formula, case, functional, γ_surf [J m⁻²], measured
(0001)-oriented hcp titanium surface, t_film = 13.7 Å, PET-MAD-S 1.6 (machine-learned potential), 2.20, Ti (P63/mmc): mean surface energy = 1.7 J/m²